DFT results

Calculations on ZrTa2AlC2 (zirconium tantalum aluminum carbide) in No. 194 with LDA (remark: doubtful: it includes the strain energy of another functional's geometry) yield a formation energy per atom of -0.7 eV atom⁻¹.
Calculations on orthorhombic ZnSiN2 in No. 33 with GGA-PBEsol (remark: without LO-TO splitting) yield a maximum zone-center phonon frequency (no LO-TO splitting) of 921 cm^-1.